Relaxed structures from a DFT study of these cases:
- an O vacancy with 2 N in place of 2 O beside it near the interface of amorphous HfO2 on amorphous In2O3
- an O vacancy near the interface of amorphous HfO2 on amorphous In2O3

They can include metastable forms and reference structures, such as a clean host or a free molecule. Learned potentials proposed many of the starting structures, and made any amorphous part.

A periodic cell (Hf40In52N2O155, charge +3, net moment 1 μB), relaxed in r2SCAN:
249
Lattice="11 0 0 0 11 0 0 0 26.2338" pbc="T T T"
O 10.847 9.471 -0.001
Hf 7.686 8.132 0.183
O 5.832 9.471 0.23
Hf 5.564 5.466 0.327
O 9.499 7.148 0.27
O 10.948 4.538 0.441
In 1.826 5.592 0.453
In 9.772 0.196 0.64
O 1.033 0.785 0.561
O 3.868 6.42 0.569
O 7.701 0.872 0.737
O 2.676 3.623 0.981
O 2.699 9.566 1.169
In 0.715 2.805 1.285
In 5.725 0.332 1.384
In 4.355 8.294 1.383
O 3.77 1.238 1.592
O 6.452 7.199 1.63
O 8.617 9.348 1.65
O 9.851 1.958 1.918
In 10.633 8.332 1.872
In 7.89 2.895 2.045
O 5.596 4.56 2.096
O 1.421 7.108 2.058
In 2.096 0.138 2.454
O 6.115 1.968 2.679
In 4.208 3.029 2.693
O 8.247 4.805 2.88
O 1.046 4.986 2.878
O 0.196 10.14 3.026
O 1.333 2.015 3.224
O 5.55 10.138 3.2
In 7.413 9.191 3.301
In 6.483 5.924 3.436
O 4.249 7.504 3.379
In 10.097 5.348 3.561
O 10.023 7.465 3.722
In 2.454 6.446 3.811
In 10.253 1.532 3.951
O 3.535 4.489 4.142
O 8.233 2.154 4.197
O 7.111 7.582 4.473
O 2.628 10.595 4.503
In 6.334 0.973 4.632
In 1.643 3.606 4.614
O 4.351 1.994 4.677
O 10.517 3.526 4.774
In 4.209 9.069 4.825
O 7.884 10.476 4.876
In 0.749 9.582 5
O 2.229 8.069 5.241
O 6.413 4.98 5.422
O 9.212 5.517 5.643
O 1.391 5.586 5.556
In 8.904 7.546 5.585
O 10.674 0.494 5.678
In 8.224 3.626 5.688
In 4.795 3.677 5.864
O 5.061 10.642 6.141
In 3.196 0.856 6.154
O 6.661 2.352 6.367
O 1.828 2.555 6.412
O 10.318 8.893 6.442
O 4.587 7.885 6.632
In 8.949 10.562 6.635
In 10.832 4.909 6.834
In 2.662 6.735 6.957
O 4.153 5.171 7.223
In 5.991 6.314 7.17
O 7.566 7.866 7.155
In 0.316 1.607 7.521
O 4.176 2.291 7.531
O 9.693 3.178 7.499
O 1.857 10.898 7.615
In 5.666 9.346 7.856
In 5.98 1.387 8.085
O 1.506 4.984 8.137
O 7.386 10.753 8.081
O 10.099 0.117 8.367
O 9.831 6.005 8.45
O 1.546 7.672 8.42
In 0.415 9.379 8.519
In 2.929 3.6 8.569
O 7.199 5.09 8.61
In 8.198 7.235 9.076
O 5.951 7.658 9.086
O 4.689 10.877 9.08
O 1.453 2.136 9.367
In 8.997 3.999 9.389
In 2.679 0.349 9.616
In 0.631 6.158 9.588
O 9.643 8.769 9.612
O 6.438 2.208 9.931
In 8.647 10.847 9.94
O 4.04 4.285 10.121
In 6.057 4.316 10.226
O 1.4 9.913 10.402
O 10.667 4.52 10.505
O 9.324 1.873 10.6
O 6.699 9.994 10.851
In 5.491 0.725 11.133
In 5.646 7.882 11.128
In 0.328 2.66 11.161
O 3.567 7.337 11.197
O 7.949 7.327 11.199
O 7.915 4.243 11.288
O 3.509 1.125 11.405
O 0.629 7.016 11.463
O 5.786 5.816 11.729
In 9.827 8.192 11.721
In 2.059 8.572 11.846
O 1.92 4.188 11.909
O 9.182 10.247 11.916
In 3.704 5.357 11.962
In 8.243 2.5 12.416
O 6.731 0.976 12.843
In 0.248 5.321 12.832
In 7.7 5.83 12.757
O 0.867 1.443 12.863
In 7.313 9.957 12.95
In 2.896 2.426 13.001
O 10.205 3.539 12.995
O 4.563 3.637 13.117
O 5.829 8.539 13.138
O 9.565 6.74 13.344
O 0.253 8.992 13.275
O 3.178 9.041 13.53
In 10.373 10.887 13.484
O 9.165 1.502 14.121
O 7.264 3.584 14.101
O 3.991 6.06 14.158
O 1.58 3.848 14.427
O 3.505 1.067 14.526
O 8.772 9.427 14.514
O 6.69 6.072 14.585
Hf 0.112 2.584 14.675
O 0.825 6.357 14.652
Hf 4.552 8.093 14.727
In 2.2 10.407 14.729
Hf 5.414 4.337 14.771
Hf 10.545 7.892 15.044
O 0.461 0.483 15.259
Hf 2.463 5.49 15.529
Hf 8.026 2.411 15.649
O 9.669 3.683 15.705
O 1.251 8.768 15.689
O 6.296 8.489 15.786
O 3.64 3.851 15.971
O 3.85 9.8 16.045
O 5.955 2.525 16.142
Hf 4.666 0.791 16.165
O 9.197 6.5 16.226
O 3.412 7.196 16.337
Hf 8.186 9.868 16.428
N 9.088 0.799 16.533
Hf 7.145 6.803 16.459
O 0.86 2.478 16.685
O 5.72 5.328 16.726
O 10.045 9.118 16.821
N 6.307 10.746 17.041
Hf 9.396 4.785 17.36
O 1.761 5.104 17.384
Hf 2.31 8.537 17.384
Hf 0.118 0.793 17.459
O 8.037 3.257 17.544
O 3.49 1.201 17.601
Hf 2.534 3.181 17.685
O 7.811 8.329 17.799
O 1.471 10.373 17.935
Hf 6.232 3.995 18.063
O 0.715 7.487 18.154
O 7.652 5.634 18.269
O 4.414 3.357 18.573
O 8.474 10.409 18.726
O 10.637 4.49 18.818
Hf 9.966 8.582 18.822
O 10.026 1.602 19.02
O 1.463 1.674 19.019
Hf 6.538 9.746 18.994
O 3.22 9.062 19.206
Hf 2.882 0.154 19.419
Hf 1.237 5.849 19.404
O 5.845 7.928 19.412
O 3.185 6.264 19.594
O 2.132 3.906 19.653
O 4.989 10.876 19.749
O 9.099 7.167 19.898
O 6.104 4.51 20.081
Hf 0.211 2.94 20.159
Hf 7.148 6.449 20.22
O 10.475 9.901 20.236
Hf 8.914 0.593 20.401
Hf 4.08 3.673 20.541
Hf 4.037 7.682 20.538
O 7.196 1.816 20.57
O 0.516 7.424 20.663
O 3.627 1.703 20.819
O 7.162 10.236 20.972
O 0.284 4.906 21.212
O 1.913 10.732 21.214
O 9.568 2.472 21.347
O 8.414 5.135 21.282
Hf 5.609 0.787 21.491
O 5.487 6.652 21.515
Hf 7.453 3.484 21.836
Hf 9.9 6.512 21.849
Hf 0.83 9.094 21.751
O 1.075 2.459 22.007
O 3.185 4.716 22.006
O 7.804 7.587 21.978
O 5.372 2.847 22.13
O 2.779 8.061 22.061
O 9.3 0.108 22.35
O 10.007 8.509 22.643
O 4.253 10.896 22.687
Hf 2.467 1.05 22.823
Hf 8.022 9.551 22.852
Hf 1.306 4.42 23.034
O 6.457 4.762 23.207
O 0.636 6.438 23.238
Hf 10.223 1.754 23.285
Hf 6.498 6.783 23.378
O 6.772 0.303 23.482
O 8.211 2.763 23.514
Hf 4.445 4.38 23.622
O 6.144 8.81 23.613
O 0.801 0.558 23.804
O 2.996 2.798 23.821
O 1.153 9.005 23.835
O 9.186 6.257 23.895
O 10.755 3.62 24.034
O 4.565 6.412 23.984
Hf 2.628 7.298 24.012
O 2.489 5.206 24.532
Hf 5.023 10.29 24.502
Hf 10.461 7.847 24.684
O 8.556 8.988 24.77
O 3.128 0.388 24.862
O 3.526 8.885 24.939
O 9.352 1.093 25.025
Hf 7.426 1.75 25.091
In 9.372 4.714 25.32
O 6.884 6.532 25.42
O 4.963 3.865 25.521
O 5.476 1.108 25.564
O 1.277 7.353 25.631
Hf 1.771 10.043 25.565
In 3.556 2.207 25.864
O 7.813 3.572 26.175

A periodic cell (Hf40In52N2O155, charge +4), relaxed in r2SCAN:
249
Lattice="11 0 0 0 11 0 0 0 26.2338" pbc="T T T"
Hf 7.702 8.166 0.203
O 5.828 9.474 0.22
Hf 5.593 5.459 0.326
O 9.512 7.18 0.263
O 10.979 4.564 0.385
In 1.807 5.678 0.521
O 3.902 6.429 0.515
In 9.815 0.245 0.624
O 1.05 0.822 0.558
O 7.704 0.899 0.729
O 2.696 3.67 0.991
O 2.787 9.649 1.122
In 5.705 0.331 1.38
In 0.735 2.905 1.418
In 4.335 8.275 1.393
O 3.757 1.26 1.581
O 6.486 7.194 1.623
O 8.648 9.375 1.641
O 9.876 1.987 1.916
In 10.71 8.311 1.872
In 7.887 2.848 2.041
O 5.587 4.577 2.097
O 1.477 7.183 2.053
In 2.105 0.13 2.46
O 6.079 1.98 2.666
In 4.19 3.041 2.691
O 0.933 4.685 2.916
O 0.194 10.14 3.043
O 8.17 4.664 3.178
O 5.583 10.127 3.201
O 1.318 1.917 3.303
In 7.468 9.188 3.3
O 4.285 7.408 3.383
In 6.306 6.004 3.458
In 10.106 5.348 3.601
In 2.352 6.382 3.736
O 9.971 7.455 3.712
In 10.255 1.442 3.958
O 8.217 1.961 4.108
O 3.487 4.469 4.149
O 7.074 7.605 4.488
O 2.657 10.524 4.506
In 6.315 0.91 4.616
In 1.582 3.549 4.643
O 4.337 1.958 4.671
In 4.222 8.997 4.823
O 10.401 3.425 4.924
O 7.872 10.393 4.947
In 0.762 9.53 4.997
O 2.229 8 5.215
In 8.115 3.689 5.314
O 6.306 5.024 5.405
O 1.287 5.553 5.534
In 8.866 7.547 5.595
O 10.715 0.441 5.712
O 9.167 5.521 5.693
In 4.758 3.651 5.846
In 3.215 0.812 6.144
O 5.074 10.607 6.139
O 6.685 2.394 6.292
O 1.87 2.529 6.45
O 10.328 8.848 6.465
O 4.559 7.867 6.667
In 8.983 10.552 6.654
In 10.755 4.786 6.826
In 2.599 6.683 6.915
O 4.1 5.141 7.229
In 5.946 6.304 7.16
O 7.523 7.864 7.18
In 0.348 1.564 7.546
O 4.223 2.261 7.535
O 1.903 10.851 7.635
O 9.818 3.092 7.713
In 5.689 9.353 7.838
In 6.06 1.436 8.058
O 1.454 4.922 8.126
O 7.417 10.777 8.101
O 10.139 0.062 8.409
O 1.54 7.623 8.438
In 2.936 3.578 8.515
O 9.771 5.951 8.529
In 0.432 9.341 8.507
O 7.141 5.153 8.639
In 8.132 7.222 9.1
O 4.765 10.903 9.111
O 5.943 7.728 9.159
O 1.529 2.075 9.388
In 8.989 4.03 9.389
In 2.745 0.295 9.615
In 0.605 6.097 9.563
O 9.614 8.74 9.633
O 6.485 2.259 9.944
In 8.667 10.812 9.955
O 4.026 4.251 10.119
In 6.036 4.365 10.237
O 1.409 9.894 10.411
O 10.663 4.46 10.614
O 9.352 1.791 10.651
O 6.765 10.073 10.938
In 5.54 0.772 11.128
In 0.363 2.54 11.106
O 3.593 7.294 11.189
In 5.649 7.928 11.194
O 7.912 4.318 11.269
O 7.867 7.365 11.277
O 0.597 6.94 11.442
O 3.551 1.047 11.462
In 9.799 8.136 11.678
O 5.74 5.821 11.836
In 2.044 8.482 11.78
O 1.909 4.068 11.929
In 3.644 5.301 11.924
O 9.205 10.221 12.001
In 8.241 2.564 12.309
In 0.153 5.155 12.711
O 6.851 1.101 12.908
O 0.873 1.395 12.865
In 7.597 5.859 12.862
In 2.924 2.354 13.034
In 7.37 10.037 13.029
O 10.097 3.341 13.072
O 4.571 3.597 13.153
O 5.779 8.759 13.207
O 0.24 8.883 13.213
O 9.517 6.628 13.298
In 10.514 10.829 13.444
O 3.087 8.823 13.553
O 7.265 3.971 14.12
O 3.899 6.011 14.107
O 1.603 3.74 14.431
O 3.554 0.931 14.524
O 9.204 1.3 14.518
O 0.781 6.233 14.5
O 6.422 6.546 14.728
Hf 4.557 8.003 14.707
O 8.869 9.344 14.712
In 2.194 10.268 14.708
Hf 0.133 2.524 14.776
Hf 5.285 4.526 14.761
Hf 10.504 7.732 14.874
O 0.561 0.418 15.239
Hf 2.365 5.439 15.511
Hf 7.943 2.675 15.6
O 9.74 3.823 15.695
O 1.036 8.679 15.745
N 9.144 1.059 16.046
O 3.691 3.912 15.954
O 3.739 9.656 16.011
Hf 4.733 0.653 16.097
O 5.999 2.35 16.091
O 6.134 8.747 16.095
O 9.16 6.621 16.227
O 3.387 7.108 16.295
Hf 8.382 10.134 16.564
O 0.928 2.436 16.683
O 5.847 5.3 16.748
Hf 7.149 6.966 16.67
N 6.195 10.117 16.71
Hf 2.356 8.509 17.334
Hf 9.437 4.856 17.362
O 1.732 5.037 17.357
O 10.18 9.868 17.389
Hf 0.212 0.7 17.496
O 8.068 3.33 17.519
O 3.622 1.185 17.554
Hf 2.591 3.129 17.68
O 8.08 8.488 17.858
O 1.677 10.383 17.882
O 0.744 7.415 18.092
Hf 6.285 4.028 18.155
O 7.709 5.703 18.303
O 7.954 0.049 18.495
O 4.465 3.37 18.567
O 10.647 4.481 18.807
Hf 10.163 8.487 18.942
O 1.529 1.637 18.989
O 10.082 1.576 18.965
Hf 6.492 9.752 18.965
O 3.312 9.028 19.129
O 5.912 7.819 19.218
Hf 2.95 0.136 19.402
Hf 1.268 5.814 19.397
O 2.157 3.876 19.616
O 3.205 6.239 19.556
O 5.021 10.891 19.716
O 9.099 7.17 19.953
Hf 0.233 2.921 20.131
O 6.108 4.561 20.122
O 10.331 9.955 20.219
Hf 8.841 0.674 20.317
Hf 7.17 6.482 20.292
Hf 4.037 7.674 20.496
O 7.145 1.884 20.591
Hf 4.094 3.662 20.552
O 0.499 7.528 20.556
O 3.651 1.697 20.805
O 7.192 10.194 20.904
O 1.908 10.727 21.148
O 0.327 4.937 21.162
O 9.561 2.486 21.282
O 8.451 5.129 21.294
Hf 5.624 0.799 21.528
O 5.506 6.785 21.5
Hf 0.85 9.13 21.788
Hf 7.436 3.525 21.869
Hf 9.914 6.521 21.871
O 1.089 2.477 21.953
O 3.202 4.74 21.965
O 7.827 7.581 22.021
O 2.758 8.068 21.993
O 5.348 2.861 22.164
O 9.233 0.167 22.299
O 10.015 8.542 22.635
O 4.225 10.889 22.657
Hf 2.464 1.071 22.801
Hf 8.04 9.581 22.83
Hf 1.322 4.429 23.018
Hf 10.197 1.758 23.248
O 6.428 4.831 23.158
O 0.678 6.476 23.155
O 6.738 0.356 23.411
Hf 6.473 6.849 23.42
O 8.207 2.811 23.527
Hf 4.425 4.41 23.627
O 6.143 8.871 23.577
O 0.771 0.553 23.707
O 2.956 2.829 23.797
O 1.175 9.031 23.82
O 9.243 6.271 23.9
O 4.547 6.451 23.941
O 10.745 3.637 23.961
Hf 2.615 7.312 23.991
O 2.494 5.229 24.502
Hf 5.003 10.306 24.497
Hf 10.458 7.886 24.694
O 3.104 0.43 24.822
O 8.543 9.003 24.752
O 3.527 8.91 24.902
O 9.331 1.095 24.988
Hf 7.411 1.781 25.102
In 9.401 4.712 25.304
O 6.894 6.557 25.414
O 5.469 1.112 25.55
O 4.978 3.866 25.496
O 1.275 7.371 25.59
Hf 1.791 10.069 25.586
In 3.517 2.232 25.869
O 7.814 3.604 26.19
O 10.862 9.499 26.213

A periodic cell (Hf40In52N2O155, charge +4), relaxed in r2SCAN:
249
Lattice="11 0 0 0 11 0 0 0 26.2338" pbc="T T T"
O 7.74 3.8 0
O 9.5 7.205 0.195
Hf 7.664 8.207 0.189
Hf 5.764 5.431 0.33
O 5.776 9.469 0.273
O 10.99 4.646 0.414
In 1.862 5.722 0.432
O 4.017 6.387 0.44
In 9.772 0.314 0.618
O 1.002 0.884 0.566
O 7.674 0.997 0.735
O 2.694 3.726 0.969
O 2.734 9.74 1.069
In 4.163 8.26 1.285
In 5.693 0.344 1.423
In 0.737 2.964 1.421
O 3.753 1.314 1.604
O 6.673 7.061 1.585
O 8.651 9.427 1.608
In 10.763 8.332 1.826
O 9.871 2.045 1.937
O 1.603 7.239 1.981
In 7.879 2.889 2.077
O 5.625 4.562 2.117
In 2.103 0.176 2.463
O 6.1 1.982 2.711
In 4.227 3.058 2.727
O 0.99 4.74 2.939
O 0.237 10.131 3.042
O 8.204 4.677 3.215
O 1.326 1.959 3.3
O 4.343 7.449 3.296
In 7.534 9.219 3.304
O 5.659 10.184 3.269
In 6.354 6.015 3.459
In 10.14 5.356 3.601
In 2.405 6.389 3.699
O 10.014 7.464 3.659
In 10.278 1.475 3.977
O 8.245 1.984 4.15
O 3.537 4.489 4.169
O 7.109 7.634 4.483
O 2.715 10.54 4.496
In 6.37 0.912 4.654
O 4.383 1.974 4.712
In 1.633 3.566 4.66
In 4.306 9.007 4.797
O 10.448 3.458 4.92
In 0.833 9.535 4.992
O 7.962 10.395 4.963
O 2.32 7.999 5.178
In 8.165 3.71 5.359
O 6.357 5.032 5.417
O 1.358 5.57 5.545
In 8.913 7.574 5.574
O 10.778 0.452 5.711
O 9.226 5.553 5.709
In 4.816 3.647 5.889
In 3.278 0.803 6.156
O 5.142 10.603 6.168
O 6.733 2.403 6.342
O 10.401 8.834 6.446
O 1.93 2.521 6.46
O 4.646 7.854 6.656
In 9.064 10.542 6.674
In 10.832 4.817 6.824
In 2.692 6.676 6.888
In 6.02 6.285 7.192
O 7.597 7.867 7.201
O 4.168 5.128 7.262
In 0.414 1.549 7.558
O 4.275 2.232 7.592
O 1.973 10.83 7.629
O 9.89 3.092 7.672
In 5.775 9.306 7.863
In 6.123 1.393 8.084
O 1.516 4.887 8.141
O 7.496 10.743 8.132
O 10.23 0.018 8.415
O 1.618 7.59 8.398
O 9.876 5.958 8.549
In 0.532 9.31 8.527
In 2.98 3.544 8.561
O 7.227 5.12 8.623
In 8.236 7.22 9.111
O 4.842 10.841 9.121
O 6.031 7.663 9.209
In 9.12 4.041 9.344
O 1.568 2.027 9.431
In 2.811 0.246 9.601
In 0.724 6.086 9.589
O 9.733 8.722 9.69
O 6.518 2.192 10.001
In 8.763 10.709 9.989
O 4.098 4.269 10.13
In 6.112 4.311 10.207
O 1.547 9.808 10.42
O 9.404 1.688 10.584
O 10.774 4.42 10.636
O 6.854 9.951 10.953
In 5.607 0.633 11.118
In 0.351 2.429 11.155
O 8.033 4.222 11.157
O 3.704 7.266 11.323
O 8.043 7.314 11.275
In 5.773 7.798 11.28
O 3.627 0.982 11.432
O 0.783 6.936 11.45
In 9.987 8.135 11.752
O 2.009 3.973 11.914
O 5.893 5.66 11.937
In 2.176 8.512 11.931
In 3.736 5.273 11.96
O 9.276 10.186 12.128
In 8.248 2.423 12.185
In 0.342 5.097 12.728
In 7.951 5.718 12.675
O 6.876 0.983 12.905
In 2.951 2.292 12.91
O 0.877 1.284 12.976
O 10.124 3.175 13.006
In 7.402 9.927 13.056
O 4.507 3.628 13.241
O 9.799 6.518 13.269
O 5.896 8.574 13.285
O 0.383 8.885 13.307
O 3.244 9.004 13.662
In 10.431 10.7 13.78
O 7.357 3.595 13.862
O 4.145 6.109 14.216
O 1.472 3.847 14.428
O 1.143 6.356 14.397
O 3.484 1.008 14.504
Hf 5.63 4.683 14.535
O 7.08 6.178 14.525
Hf 0.16 2.502 14.732
O 9.059 9.04 14.782
Hf 4.592 8.161 14.941
In 2.26 10.314 14.914
O 8.857 0.705 15.02
Hf 10.715 7.617 14.996
O 0.6 0.526 15.444
Hf 7.761 2.371 15.414
O 9.493 3.406 15.538
Hf 2.54 5.418 15.496
O 5.874 3.105 15.922
O 1.105 8.774 15.903
O 3.444 3.6 16.035
O 6.413 8.615 16.003
Hf 4.399 1.648 16.092
O 9.483 6.227 16.111
N 6.413 0.471 16.243
O 3.356 7.117 16.339
O 3.734 9.585 16.253
Hf 7.44 6.904 16.396
Hf 8.256 10.043 16.454
O 5.75 5.603 16.559
O 0.575 2.662 16.821
N 5.61 0.188 17.149
Hf 9.43 4.535 17.23
O 1.656 5.176 17.277
O 10.037 10.275 17.332
O 2.951 1.235 17.431
O 7.865 3.154 17.385
O 8.528 8.3 17.473
Hf 2.45 8.472 17.541
Hf 0.351 0.753 17.648
Hf 2.327 3.279 17.768
Hf 6.171 4.181 17.892
O 0.557 7.483 17.991
O 7.773 5.625 18.11
O 1.5 10.21 18.374
O 4.404 3.287 18.467
O 7.83 10.755 18.517
O 10.585 4.545 18.795
Hf 10.115 8.658 18.811
O 9.981 1.652 18.952
O 2.91 6.898 19.149
Hf 6.087 9.98 19.068
O 1.423 1.828 19.192
O 6.008 7.978 19.179
O 3.801 9.393 19.172
Hf 1.091 5.978 19.321
Hf 2.916 0.363 19.506
O 2.182 4.18 19.621
O 4.972 0.484 19.743
O 6.032 4.672 19.914
O 9.056 7.33 19.874
Hf 7.161 6.567 20.131
Hf 0.082 3.072 20.208
O 10.223 10.079 20.234
Hf 8.753 0.691 20.273
Hf 4.098 3.753 20.493
O 0.431 7.662 20.513
Hf 4.021 7.813 20.466
O 7.143 1.978 20.63
O 3.469 1.906 20.965
O 6.939 10.336 20.971
O 0.231 5.063 21.147
O 8.403 5.254 21.222
O 1.86 10.857 21.197
O 9.471 2.605 21.302
O 5.462 6.807 21.358
Hf 5.6 0.991 21.636
Hf 0.745 9.267 21.726
Hf 7.436 3.642 21.848
Hf 9.834 6.667 21.818
O 3.19 4.876 21.886
O 2.717 8.205 21.899
O 0.983 2.614 22
O 7.756 7.705 21.952
O 5.344 3.031 22.125
O 9.136 0.29 22.282
O 9.946 8.667 22.611
O 4.181 0.011 22.683
Hf 2.404 1.207 22.831
Hf 7.974 9.682 22.829
Hf 1.265 4.554 22.987
O 6.398 4.957 23.126
O 0.653 6.617 23.092
Hf 10.126 1.891 23.269
Hf 6.396 6.961 23.322
O 6.695 0.49 23.494
O 8.142 2.927 23.535
Hf 4.384 4.547 23.584
O 6.082 8.989 23.555
O 0.7 0.694 23.761
O 2.934 2.965 23.777
O 9.232 6.377 23.848
O 4.46 6.605 23.776
O 1.127 9.16 23.767
Hf 2.553 7.443 23.913
O 10.693 3.788 23.967
O 2.464 5.352 24.456
Hf 4.954 10.398 24.51
Hf 10.424 7.988 24.647
O 8.502 9.096 24.734
O 3.065 0.557 24.827
O 3.467 9.011 24.885
O 9.274 1.242 25.015
Hf 7.349 1.91 25.124
O 6.834 6.675 25.312
O 5.016 3.921 25.418
In 9.395 4.897 25.359
O 1.246 7.452 25.547
Hf 1.721 10.2 25.546
O 5.436 1.162 25.613
In 3.546 2.332 25.87
O 10.821 9.566 26.193

A periodic cell (Hf40In52N2O155, charge +2), relaxed in r2SCAN:
249
Lattice="11 0 0 0 11 0 0 0 26.2338" pbc="T T T"
Hf 7.685 8.285 0.112
O 9.513 7.229 0.171
O 5.875 9.579 0.187
Hf 5.61 5.582 0.288
O 10.986 4.694 0.429
In 1.833 5.791 0.492
O 3.924 6.558 0.502
In 9.83 0.329 0.624
O 1.07 0.902 0.577
O 7.722 1.016 0.745
O 2.708 3.767 0.994
O 2.816 9.725 1.126
In 5.731 0.43 1.353
In 0.756 3 1.416
In 4.388 8.385 1.412
O 3.782 1.345 1.562
O 6.517 7.312 1.609
O 8.669 9.433 1.589
In 10.712 8.372 1.833
O 9.905 2.076 1.91
In 7.909 2.918 2.036
O 5.588 4.676 2.06
O 1.468 7.242 2.058
In 2.128 0.199 2.454
O 6.09 2.069 2.665
In 4.207 3.124 2.676
O 0.964 4.739 2.938
O 0.203 10.195 3.027
O 5.594 10.165 3.128
O 8.18 4.72 3.162
In 7.472 9.203 3.236
O 1.34 1.974 3.294
In 6.321 6.044 3.449
O 4.295 7.449 3.372
In 10.121 5.382 3.588
O 9.933 7.488 3.644
In 2.361 6.421 3.725
In 10.274 1.48 3.938
O 8.235 1.999 4.086
O 3.509 4.515 4.153
O 7.055 7.657 4.466
O 2.678 10.548 4.481
In 6.332 0.937 4.582
O 4.343 1.98 4.645
In 1.599 3.587 4.654
In 4.235 9.009 4.83
O 10.413 3.454 4.901
O 7.887 10.415 4.894
In 0.779 9.568 4.978
O 2.237 8.027 5.202
In 8.143 3.707 5.331
O 6.334 5.038 5.397
O 1.298 5.579 5.539
In 8.864 7.573 5.543
O 10.714 0.459 5.681
O 9.197 5.553 5.662
In 4.787 3.658 5.833
In 3.227 0.825 6.124
O 5.099 10.611 6.117
O 6.698 2.387 6.262
O 1.874 2.528 6.431
O 10.336 8.856 6.407
O 4.57 7.856 6.645
In 8.988 10.545 6.624
In 10.762 4.815 6.841
In 2.62 6.681 6.903
O 7.548 7.852 7.143
O 4.11 5.131 7.212
In 5.954 6.281 7.203
In 0.343 1.564 7.52
O 4.231 2.258 7.496
O 1.897 10.843 7.586
O 9.811 3.086 7.659
In 5.703 9.306 7.846
In 6.051 1.38 7.997
O 1.467 4.902 8.131
O 7.425 10.734 8.082
O 10.142 0.055 8.371
O 1.538 7.594 8.397
In 2.945 3.558 8.509
O 9.824 5.9 8.514
In 0.449 9.322 8.489
O 7.189 5.056 8.592
In 8.202 7.172 9.028
O 4.735 10.858 9.041
O 5.958 7.623 9.093
O 1.517 2.065 9.349
In 9.016 3.936 9.41
O 9.662 8.711 9.55
In 2.718 0.271 9.588
In 0.647 6.081 9.593
O 6.461 2.153 9.871
In 8.675 10.784 9.932
O 4.027 4.223 10.096
In 6.044 4.249 10.171
O 1.464 9.818 10.376
O 9.382 1.806 10.621
O 10.655 4.48 10.64
O 6.677 9.878 10.908
In 5.491 0.65 11.059
In 0.385 2.581 11.075
O 8.019 7.254 11.134
O 3.644 7.27 11.206
In 5.719 7.856 11.173
O 7.9 4.137 11.255
O 3.496 1.005 11.423
O 0.679 6.971 11.448
In 9.887 8.154 11.631
O 5.821 5.758 11.667
O 1.941 4.078 11.91
In 2.16 8.503 11.857
O 9.195 10.146 11.884
In 3.747 5.281 11.959
In 8.247 2.424 12.413
In 7.779 5.769 12.613
O 6.711 0.938 12.728
In 0.278 5.199 12.803
O 0.796 1.482 12.857
In 2.87 2.334 13.025
O 4.529 3.554 13.069
In 7.349 9.981 13.056
O 10.007 3.599 13.231
O 0.458 9.056 13.192
O 9.618 6.729 13.292
O 6.008 8.407 13.271
In 10.42 10.841 13.438
O 3.3 8.833 13.624
O 9.085 1.301 13.998
O 7.206 3.231 14.19
O 4.088 5.98 14.205
O 6.849 5.762 14.424
O 3.497 0.931 14.518
O 1.469 3.795 14.451
O 0.959 6.378 14.471
O 9.032 9.402 14.476
Hf 10.982 2.51 14.675
In 2.235 10.245 14.692
Hf 5.427 4.15 14.765
Hf 10.624 7.85 14.828
Hf 4.724 7.909 14.846
O 0.617 0.534 15.285
Hf 2.463 5.454 15.51
Hf 7.645 1.872 15.578
N 6.769 10.942 15.64
O 1.102 8.83 15.795
O 3.551 3.805 15.943
O 9.216 4.839 16.038
O 6.564 8.004 16.024
Hf 4.693 0.642 16.115
O 5.686 2.447 16.061
O 3.91 9.654 16.117
Hf 7.676 6.203 16.22
O 9.576 1.892 16.257
O 3.383 7.148 16.336
O 9.265 7.584 16.338
Hf 8.086 9.399 16.374
O 5.846 5.17 16.562
O 0.634 2.784 16.794
N 6.578 10.821 17.136
O 9.833 10.18 17.314
Hf 0.121 0.735 17.416
Hf 9.654 3.595 17.441
O 1.8 5.141 17.397
Hf 2.385 8.56 17.386
O 3.506 1.204 17.597
O 7.74 2.894 17.556
Hf 2.548 3.195 17.67
O 1.528 10.386 17.962
Hf 6.239 4.044 18.108
O 0.763 7.537 18.095
O 7.575 5.679 18.26
O 8.072 8.834 18.451
O 4.383 3.479 18.569
O 9.948 1.768 18.934
O 10.627 4.481 18.924
Hf 10.12 8.637 18.854
Hf 6.383 9.827 18.941
O 1.424 1.7 18.977
O 3.243 9.113 19.222
Hf 1.179 5.896 19.326
O 5.747 8.006 19.339
Hf 2.884 0.229 19.412
O 3.147 6.28 19.614
O 2.121 3.954 19.654
O 4.943 10.985 19.822
O 9.252 7.121 19.87
O 6.084 4.611 20.121
Hf 7.22 6.613 20.064
Hf 0.293 3.012 20.195
O 10.291 10.108 20.167
Hf 8.923 0.804 20.478
Hf 4.054 3.826 20.535
Hf 4.021 7.697 20.537
O 7.188 1.997 20.601
O 0.541 7.643 20.573
O 7.307 10.44 20.741
O 3.602 1.844 20.825
O 0.316 5.057 21.231
O 1.848 10.885 21.206
O 9.618 2.575 21.344
O 8.346 5.319 21.331
Hf 5.594 0.959 21.502
O 5.552 6.761 21.469
Hf 7.378 3.675 21.847
Hf 9.918 6.644 21.81
Hf 0.876 9.22 21.773
O 7.825 7.816 21.87
O 3.17 4.862 22.016
O 1.091 2.621 22.067
O 2.783 8.185 22.054
O 5.325 2.989 22.155
O 9.303 0.279 22.373
O 10.04 8.665 22.606
O 4.228 0.019 22.665
Hf 2.468 1.192 22.846
Hf 8.039 9.681 22.801
Hf 1.302 4.583 23.058
O 0.638 6.612 23.232
O 6.738 0.415 23.344
Hf 10.231 1.931 23.326
O 6.444 4.872 23.264
Hf 6.57 6.896 23.284
O 8.188 2.866 23.475
Hf 4.427 4.526 23.632
O 6.191 8.921 23.587
O 0.796 0.724 23.832
O 2.978 2.943 23.849
O 9.141 6.434 23.825
O 1.195 9.173 23.814
O 4.602 6.558 23.927
O 10.71 3.817 24.027
Hf 2.673 7.441 24.014
O 2.505 5.365 24.543
Hf 5.05 10.413 24.456
Hf 10.49 8.011 24.638
O 8.594 9.16 24.718
O 3.149 0.522 24.847
O 3.568 9.026 24.903
O 9.341 1.257 25.038
Hf 7.437 1.954 25.108
In 9.394 4.979 25.366
O 6.903 6.672 25.373
O 5.52 1.218 25.519
O 4.983 3.971 25.514
O 1.309 7.532 25.602
Hf 1.811 10.17 25.586
In 3.546 2.334 25.87
O 7.837 3.744 26.186
O 10.872 9.591 26.208
